First-principles data

Within r2SCAN, the (010) surface of GaCsOF₂ (Pbcm) is found to have a surface energy γ of 0.17 J/m².